Simulation summary

tantalum(III) nitride (TaN) (space group P6̄m2, no. 187), Pd diffusing by the vacancy mechanism, on N's site, paired with a vacancy of N by r2SCAN -> net atomic charge of Pd from Bader analysis, lowest-energy state -0.97 e, magnetic moment of the palladium atom in the minimum-energy configuration 0 μB, defect relaxation volume in the ground state 14.6 Å3, closest Pd-Ta contact in the lowest-energy structure 2.37 Å, closest Pd-N contact in the lowest-energy structure 2.62 Å
Mg-decorated Σ13(431)/[1̄11] STGB in bcc-Mo, substituting for Mo, 3.95 solute atoms per nm² by LAK + Landauer transport (remark: the same calculation in r2SCAN missed its lab check on pure metals' clean boundaries; may not be converged) -> ΔRA relative to the clean boundary 0.184 fΩ m², area-normalized resistance 1.05 fΩ m², 1 − T̄ (T̄ = mean electron transmission probability) 54.4 %, Landauer–Büttiker conductance per unit area 0.5192 ×10¹⁵ S/m²
amorphous Ga-Zn-O with Ga:Zn = 2:1, O atom (bonded to 2 Ga and 2 Zn; 3.16 Å from the defect) at an O vacancy holding one H (charge +1; as H on metal; the missing O was bonded to 3 Ga; nearest metals Ga at 1.7 Å, Ga at 2.1 Å, Ga at 3.0 Å, Ga at 3.0 Å and Zn at 3.1 Å) by HSE06 on r2SCAN geometries (remark: such values missed their lab check; a learned potential made the glass) -> ¹⁷O quadrupolar coupling constant C_Q 3.33 MHz
O₂Ge≡Ge• centre near the GeO₂/Ge(001) interface, model 2, 1.1 Å into the amorphous GeO2 from interface 1, total charge 0, reaction: Ge-H + H2O → Ge-OH + H2 by r2SCAN+rVV10 (remark: one path at one site in one model; an end point may not be fully relaxed; not checked against measurements) -> E(initial) w.r.t. isolated passivated site (q = 0) + gas-phase H₂O -0.40 eV, energy of the activated complex (ref. charge-neutral passivated site alone and free H₂O) 1.20 eV, energy of the final state with respect to the neutral passivated site alone and a free H₂O molecule -0.07 eV
cyclo[CH₂CH₂CH₂CH₂CH₂CH₂CH₂CH₂]* on Pt(111) by detailed balance with unit sticking on optB88-vdW//rev-vdW-DF2 (remark: the same calculation in rev-vdW-DF2 missed its lab check on binding energies) -> log10 k_des (s⁻¹) at 200 °C 6.2, log10 k_des (s⁻¹) at 300 °C 7.9, log10 k_des (s⁻¹) at 400 °C 9.2
reaction Hf(HN(CH3)2)(N(CH3)2)(NH2)* → Hf(N(CH3)2)(NH2)* + HN(CH3)2* on Hf/N-terminated HfN(100) by rev-vdW-DF2 (remark: the barrier may be too low, as DFT didn't follow the whole path) -> breaking Hf-N bond distance at the TS 3.36 Å, magnitude of the TS imaginary frequency with the slab atoms held fixed 45 cm^-1, transition-state net Bader charge of the adsorbate -0.30 e, ZPE difference between transition state and initial state -0.06 eV
rutile tin(IV) oxide, substitutional Ru impurity at the Sn site (Ru_{Sn}), charge +1, spin 3/2, about D2h symmetry, nucleus: Sn with 6 O at 2.06 to 2.13 Å, 3.74 Å from the atom with the most spin, mean of 4 alike by r2SCAN on HSE06 geometries (remark: the isotropic part lacks core polarization) -> isotropic ¹¹⁹Sn hyperfine coupling constant A_iso -9.94 MHz, anisotropic ¹¹⁹Sn hyperfine coupling constant b (A∥ = a + 2b) -1.31 MHz
Rh(C₂H₄)₂* → Rh(C₂H₄)* + C₂H₄* on Al(CH₃)-precovered (4.0 nm⁻²) Al/Rh-terminated RhAl(110), 1.01 nm² cell by rev-vdW-DF2 (remark: this method missed its lab check on clean surfaces' barriers) -> transition-state destabilisation relative to the clean surface, both energies referenced to the gas (positive = less stable) -0.37 eV
amorphous In-Ga-Zn oxide (In:Ga:Zn = 1:2:1), Ga atom (neighbours O at 1.87, 1.90 and 1.92 Å; H at 1.57 Å; nearest metal Zn at 3.00 Å; 1.57 Å from the defect) at an O vacancy holding one H (charge +1; as H on metal; the missing O was bonded to 2 Ga and 1 Zn; nearest metals Ga at 1.6 Å, Zn at 2.6 Å, Ga at 2.7 Å, Ga at 2.9 Å and Ga at 3.1 Å) by r2SCAN ΔSCF (remark: not checked against measurements; a learned potential made the glass; without the cell's charged background, about 0.2 eV higher per unit of positive charge) -> XPS chemical shift ΔEb of the Ga 2p level relative to its mean in the defect-free film 0.32 eV
In-Ga-Zn oxide (amorphous, 1:3:6 metal atomic ratio), O atom (bonded to 1 Ga and 2 Zn; 2.90 Å from the defect) at interstitial H (charge +1; as a hydroxyl; nearest metals Zn at 2.3 Å, Ga at 2.5 Å, Ga at 2.6 Å, Zn at 2.7 Å and Ga at 3.1 Å) by r2SCAN (remark: not checked against measurements; a learned potential made the glass; without the cell's charged background, about 0.2 eV higher per unit of positive charge; with the core hole its sign may differ) -> O 1s XPS binding energy shift (initial-state approximation) referenced to the mean of all O sites in the defect-free film 0.04 eV, initial-state oxygen 1s core-electron binding energy minus that of the same atom without the defect 0.36 eV
MeOH adsorbed on Ge(111), with one H on each top Ge atom, coverage 0.80 per nm², intact by r2SCAN+rVV10 -> shortest nonbonded H···H distance between adsorbate and surface 2.02 Å, largest change in O-H bond length on adsorption 0.003 Å, largest change in C-H bond length on adsorption 0.002 Å, largest change in C-O bond length on adsorption 0.001 Å
Ga vacancy near the interface of a SiO₂ layer on a GaN(11̄00) substrate, 3.4 Å into the GaN from interface 2, at a site bonded to 4 N by TASK (remark: one site in one model; the defect moves or rebonds away from this site; not converged with the cell's size; the same calculation in HSE06 missed its lab check) -> U_eff (q = +3) 1.65 eV